3R-MoTe2 (R3m, no. 160) / Meep, on r2SCAN with the gap of HSE06 / wire-grid extinction ratio (ER) at λ = 365 nm: 46.9 dB / WGP transmittance at 365 nm: 60 %
Rh2WO6 (Pbcn, no. 60) / Meep, on r2SCAN+U with the gap of HSE06 / wire-grid extinction ratio (ER) at λ = 365 nm: 27.6 dB / WGP transmittance at 365 nm: 66 %